Computed values

PBEsol run on monoclinic ordered W0.75Mo0.25Si2 (C2/m) finished: formation energy = -0.49 eV per atom
PBEsol run on HfGe2SiO8 (Pmmm) finished: electron effective mass = 0.34 electron masses
PBE run on orthorhombic YNiCu (Imma) (remark: doubtful) finished: lattice constant a = 5.123 Å
PBE run on trigonal BaSrCaMgSi2O8 (P3m1) finished: lattice constant a = 5.529 Å, lattice constant c = 6.979 Å, density = 4.256 g/cm³, mean distance to the nearest neighbour = 1.853 Å